We ran HSE on gold on the silicon site (AuSi) in hafnon (hafnium silicate) and found that its distance from the Au atom to its nearest neighbour, O (charge +1) is 1.85 Å, its displacement of the Au atom from the lattice site (charge +1) is 0.05 Å, its distance from the Au atom to its nearest neighbour, O (charge 0) is 1.90 Å, its displacement of the Au atom from the lattice site (charge 0) is 0.00 Å, its distance from the Au atom to its nearest neighbour, O (charge -1) is 1.94 Å and its displacement of the Au atom from the lattice site (charge -1) is 0.01 Å.